At the DFT-r2SCAN level, YZrFe2Ge2C [Cm] shows an elastic constant (C46) of -2.0 GPa.
At the DFT-r2SCAN level, CaNiRhSi2 [No. 119] shows a nearest neighbours (Ni–Si) of 2.35 Å, a nearest neighbours (Rh–Si) of 2.35 Å and a nearest neighbours (Ca–Si) of 3.08 Å.
According to DFT-r2SCAN, CaAg6Au6 [No. 71] has a mean interband ε2 from 800 to 2500 nm of 32.
According to r2SCAN shifted to the HSE06 gap with spin–orbit coupling, Tl3BiSc2S6 [No. 12] has a refractive index at 589 nm (at 16° from c) of 3.82, a refractive index at 589 nm (at 33° from a) of 3.84 and a refractive index at 589 nm (along b) of 3.85.